Computed values

GGA-PBEsol predicts that trigonal CsPdO₆Br in P312 (remark: without LO-TO splitting) has a highest-frequency Γ mode without LO–TO splitting of 647 cm-1. r²SCAN gives tetragonal CdSiN₂ in I4̄2d (remark: without LO-TO splitting) a highest-frequency Γ mode without LO–TO splitting of 921 cm-1. GGA-PBEsol predicts that orthorhombic BaO₃ in Aea2 (remark: without LO-TO splitting) has a highest-frequency Γ mode without LO–TO splitting of 915 cm-1. PET-OMat-S (machine-learned potential) predicts that monoclinic Zr₅Mo in C2/m (-1.2% biaxial strain in the (001) plane) (remark: without LO-TO splitting) has a highest-frequency Γ mode without LO–TO splitting of 185 cm-1. HSE gives rhombohedral ordered Ba₀.₅Sr₀.₅SO₃ in R3̄ (remark: without LO-TO splitting) a highest-frequency Γ mode without LO–TO splitting of 995 cm-1. PET-OMAD-S (machine-learned potential) gives orthorhombic HfNi₅ in Cmmm (remark: without LO-TO splitting) a highest-frequency Γ mode without LO–TO splitting of 265 cm-1. GGA-PBEsol gives alpha′-Ag₃In (+1% uniaxial strain along [111], other dimensions held) (remark: without LO-TO splitting) a highest-frequency Γ mode without LO–TO splitting of 154 cm-1. GGA-PBEsol predicts that monoclinic Sc₅YN₆ in P2/m (remark: without LO-TO splitting) has a highest-frequency Γ mode without LO–TO splitting of 645 cm-1.